Simulation summary

formula; method; remark; shortest bond from adsorbate Mo to surface Mo [Å]; shortest bond from adsorbate C to surface Mo [Å]; shortest bond from adsorbate H to surface Mo [Å]; C-H bond length within the adsorbate [Å]; longest C-C bond length within the adsorbate [Å]; longest Mo-C bond length within the adsorbate [Å]
MoH2Cp2 adsorbed on Mo(110); rev-vdW-DF2; some starts fell apart, so it may be short-lived; 2.92; 2.22; 1.91; 1.15; 1.49; 2.48